Computed values

At the r2SCAN ΔSCF on r2SCAN+rVV10 geometries level, a surface Ti atom (bonded to 8 Si, and to Cl and Al of the adsorbate; 0.1 Å above the adsorbate-free surface's top heavy atom) beside intact adsorbed AlCl3 on bare C54-phase TiSi2(001) (θ = 0.64 nm⁻²) (remark: its lab check passed, but had no case like this; the thin slab distorts; the surface is metastable, as it has a lower form; at best metastable, as a reacted form is lower; a bond of the surface opens) shows a XPS chemical shift of Ti 2p3/2 from the substrate component of 0.85 eV, an initial-state contribution to the Ti 2p3/2 core-level shift relative to the substrate peak of 1.28 eV and a final-state contribution to the Ti 2p3/2 core-level shift relative to the substrate peak of -0.43 eV.
At the RPBE ΔSCF on r2SCAN+rVV10 geometries level, a surface Ti atom (bonded to 5 N, and to O of the adsorbate; 0.1 Å below the adsorbate-free surface's top heavy atom) beside intact adsorbed SiMe3(OEt) on clean TiN(100) surface (θ = 0.86 nm⁻²) (remark: its lab check passed, but had no case like this) shows a XPS chemical shift of Ti 2p3/2 from the substrate component of 0.15 eV.
According to HSE06 ΔSCF on r2SCAN+rVV10 geometries, a surface Ti atom (bonded to 5 O, and to N of the adsorbate; 0.4 Å below the adsorbate-free surface's top heavy atom) beside the adsorbed product of the step SiMe3(NMe2) → SiMe3* + NMe2* on pristine (101) facet of anatase TiO2 (θ = 0.86 nm⁻²) (remark: its lab check passed, but had no case like this; the product may have lower forms; less sure for a transition metal in a compound) has a XPS chemical shift of Ti 2p3/2 from the substrate component of -0.63 eV.